Calculated properties

r2SCANh predicts that As2OSr4 (I4/mmm) has a static permittivity of 32.8.
DFT (r2SCAN) predicts that KCaCdAlS4 (Pc) has a static permittivity of 8.8.